Calculated properties

| crystal | symmetry | functional | result |
|---|---|---|---|
| TiTaTe4 | P2/m | r2SCAN+rVV10 | E_form -0.61 eV/atom |
| HgV2O6 | C2/m | r2SCAN, averaged at 300 K | mean hole effective mass m_h* 3.55 m0 |